First-principles data

Task: estimate the Boltzmann equation in r2SCAN+U result for Cr2NiGeO6 (R3, No. 146) (temperature: 300).
Answer: mean relative phonon linewidth at 300 K (BTE, r2SCAN+U) 0.86 % and relative contribution of phonon coherences to the lattice thermal conductivity at 300 K (BTE, r2SCAN+U) 1.01 %

Task: estimate the Boltzmann equation in r2SCAN+U result for Cr3Fe2Li3Cs4O16 (P3, No. 143) (temperature: 300).
Answer: mean relative phonon linewidth at 300 K (BTE, r2SCAN+U) 14.41 %

Task: estimate the Boltzmann equation in r2SCAN+U result for Cu3O2 (Cmmm, No. 65) (temperature: 300).
Answer: mean relative phonon linewidth at 300 K (BTE, r2SCAN+U) 2.49 % and relative contribution of phonon coherences to the lattice thermal conductivity at 300 K (BTE, r2SCAN+U) 1.26 %

Q: What does Boltzmann equation in r2SCAN+U give for Mg4NiO5 (P-3m1) (temperature: 300)?
A: The mean relative phonon linewidth at 300 K (BTE, r2SCAN+U) is 0.87 %.

Task: estimate the Boltzmann equation in r2SCAN+U result for CrNiMg30O32 (P4/mmm, No. 123).
Answer: mean relative phonon linewidth at 300 K (BTE, r2SCAN+U) 1.27 %

Task: estimate the Boltzmann equation in r2SCAN+U result for NiHgO2 (R-3m, No. 166) (temperature: 300, grain: 50).
Answer: mean relative phonon linewidth at 300 K (BTE, r2SCAN+U) 1.40 % and relative contribution of phonon coherences to the lattice thermal conductivity at 300 K (BTE, r2SCAN+U) 1.00 %

Q: What does Boltzmann equation in r2SCAN+U give for MoPb2O4 (P21/c, No. 14) (temperature: 300)?
A: The mean relative phonon linewidth at 300 K (BTE, r2SCAN+U) is 2.78 % and the relative contribution of phonon coherences to the lattice thermal conductivity at 300 K (BTE, r2SCAN+U) is 9.17 %.

Task: estimate the Boltzmann equation in r2SCAN+U result for WVBa2O6 (Fm-3m, No. 225) (temperature: 300).
Answer: mean relative phonon linewidth at 300 K (BTE, r2SCAN+U) 1.30 % and relative contribution of phonon coherences to the lattice thermal conductivity at 300 K (BTE, r2SCAN+U) 2.00 %

Task: estimate the Boltzmann equation in r2SCAN+U result for Pd4CuO5 (Ama2, No. 40) (temperature: 300).
Answer: mean relative phonon linewidth at 300 K (BTE, r2SCAN+U) 0.40 % and relative contribution of phonon coherences to the lattice thermal conductivity at 300 K (BTE, r2SCAN+U) 2.00 %

Task: estimate the Boltzmann equation in r2SCAN+U result for paramelaconite (Cu4O3) (temperature: 300).
Answer: mean relative phonon linewidth at 300 K (BTE, r2SCAN+U) 1.03 % and relative contribution of phonon coherences to the lattice thermal conductivity at 300 K (BTE, r2SCAN+U) 2.88 %

Q: What does Boltzmann equation in r2SCAN+U give for calcite-type vanadium borate (temperature: 300, grain: 50)?
A: The mean relative phonon linewidth at 300 K (BTE, r2SCAN+U) is 0.57 % and the relative contribution of phonon coherences to the lattice thermal conductivity at 300 K (BTE, r2SCAN+U) is 0.90 %.

Q: What does Boltzmann equation in r2SCAN+U give for VFeF4 (Cmmm, No. 65) (temperature: 300)?
A: The mean relative phonon linewidth at 300 K (BTE, r2SCAN+U) is 2.03 % and the relative contribution of phonon coherences to the lattice thermal conductivity at 300 K (BTE, r2SCAN+U) is 2.70 %.